First-principles data

We ran hybrid DFT (HSE06) on monoclinic SrZrSbPO8 (space group Cm, No. 8) and found that its ρ_calc is 4.154 g/cc, its average nearest-neighbor distance is 1.785 angstrom, its unit cell dimension a is 8.522 angstrom, its lattice parameter b is 5.674 angstrom, its c lattice constant is 7.599 angstrom and its conventional-cell β is 90.54 °.
When tetragonal BaAl2SnO6 (space group P4/mmm, No. 123) (P = 12 GPa) is calculated with DFT (PBEsol), the density of states within about 0.2 eV of the Fermi energy is 0.151 states/eV per atom.
We ran EAM (force field) on Fe2PtNi5 (space group Cmmm) (+1.5% biaxial strain in the (001) plane) and found that its average volume per atom is 11.3 Å3/atom.
When triclinic C5H7N11O6 (space group P-1, No. 2) is calculated with rVV10, the average electron effective mass is 4.31 m₀.
When NbRh4Al (space group F-43m) is calculated with hybrid DFT (HSE06), the calculated Eg is 0.00 eV.
When Ca2CrO4 (space group I4/mmm) (spins alternating (101) planes) is calculated with DFT (PBEsol), the calculated Eg is 0.00 eV.
When tetragonal HfNi2As2 (space group I4/mmm, No. 139) is calculated with RPA@r2SCAN, the formation energy per atom is -0.38 eV atom⁻¹.
When trigonal Ti3STe5 (space group P3m1, No. 156) (in the Hf3STe5 lattice) is calculated with rev-vdW-DF2, the average nearest-neighbor distance is 2.734 angstrom and the average distance from the Ti site to its first coordination shell is 2.734 angstrom.